Simulation summary

- AmI2 (001) in P21/c, No. 14, film thickness 15.2 Å: HISS magnetic moment 2.33 Bohr magnetons per atom
- FeCo2B (010) in Pnma, No. 62, film thickness 6.5 Å: DFT-PBEsol magnetic moment 1.20 Bohr magnetons per atom
- K2MnF5 in P4/mmm, No. 123: optB88-vdW+U+SOC (remark: not the ground state) magnetic moment 0.50 Bohr magnetons per atom
- CoTi2S4 in C2/m, (100) surface, 5.5 Å film: DFT-PBEsol magnetic moment 0.24 Bohr magnetons per atom
- Li2Mn3Te4 in Cm: SCAN magnetic moment 1.67 Bohr magnetons per atom
- NiBi2F8 in C2/m, No. 12, 2D sheet, 1-layer-thick film: HISS (remark: not the ground state) magnetic moment 0.18 Bohr magnetons per atom
- RbLiRhF6 in P312: DFT-HSE06 magnetic moment 0.11 Bohr magnetons per atom
- CsUAuSe3 in Cmcm, No. 63: HISS magnetic moment 0.33 Bohr magnetons per atom
- YFe2CoC in P4/mmm, No. 123: DFT-HSE06 magnetic moment 1.24 Bohr magnetons per atom
- AuCrTe2 (10-10) in R-3m, No. 166, film thickness 10.3 Å: HSE12s magnetic moment 0.77 Bohr magnetons per atom
- MnIr3 in P-6m2, (11-20) surface, 6.7 Å film: DFT (LDA) (remark: doubtful) magnetic moment 0.42 Bohr magnetons per atom
- MnNi2S6 in C2/m, No. 12: DFT-HSE06 magnetic moment 0.33 Bohr magnetons per atom
- Sr2IrO3, (100)-cut slab, ≈7-Å-thick layer with the outermost Ir substituted by Co, indices in the ordered crystal's lattice basis: DFT-PBEsol (remark: doubtful) magnetic moment 0.14 Bohr magnetons per atom
- MnV2WO8 in Cmmm: DFT-r2SCAN magnetic moment 0.58 Bohr magnetons per atom
- Ni3Cu4 in C2/m, (100) surface, 16.1 Å film: r²SCAN+rVV10 magnetic moment 0.21 Bohr magnetons per atom
- Mg2NiO3 in P-3m1, (11-20) surface, 7.5 Å film: DFT-r2SCAN magnetic moment 0.33 Bohr magnetons per atom
- RuFeIr3 (001) in C2/m, No. 12, film thickness 10.2 Å: DFT-PBEsol magnetic moment 0.32 Bohr magnetons per atom
- orthorhombic BiMnO3 (001), film thickness 10.8 Å: DFT-r2SCAN magnetic moment 0.80 Bohr magnetons per atom
- Ni6Zn2N, (111)-cut slab, ≈12-Å-thick layer with the outermost Ni substituted by Co, indices in the ordered crystal's lattice basis: DFT-r2SCAN magnetic moment 0.39 Bohr magnetons per atom
- CeBr3 (10-10) in P63/m, No. 176, film thickness 13.8 Å: DFT-HSE06 magnetic moment 0.25 Bohr magnetons per atom
- K2MnCl4Br2 in I4/mmm, No. 139: DFT (LDA) magnetic moment 0.33 Bohr magnetons per atom
- FeCo5Pd (11-20) in R3m, No. 160, film thickness 3.8 Å: DFT-PBEsol magnetic moment 1.76 Bohr magnetons per atom
- Ho2O3 in P-3m1, No. 164: DFT (LDA) (remark: not the ground state) magnetic moment 1.60 Bohr magnetons per atom
- VPd2Cu (110) in P4/mmm, No. 123, film thickness 3.8 Å: DFT (LDA) magnetic moment 0.53 Bohr magnetons per atom